Simulation summary

1. YAl3N4 in Cm, Na-for-Al substitution, atomically ordered alloy, substitution at the 2a Wyckoff site, 4 neighbouring N atoms, average site–N distance 1.95 Å: DFT-r2SCAN (remark: this charge state isn't settled) sodium Bader net charge at a total defect charge of +4 0.84 e, sodium Bader net charge at a total defect charge of +1 0.81 e